InGaZnO₄ (amorphous, low density, 5.24 g/cm³), O atom (bonded to 1 In, 1 Ga and 1 Zn; 2.81 Å from the defect) at an O vacancy holding two H (charge 0; as two H on metals; the missing O was bonded to 1 In, 1 Ga and 1 Zn; nearest metals Ga at 1.7 Å, Zn at 1.8 Å, In at 2.7 Å, Zn at 2.8 Å and In at 3.5 Å) / LAK on r²SCAN geometries (remark: such values missed their lab check; a learned potential made the glass) / quadrupole coupling C_Q of ¹⁷O: 4.29 MHz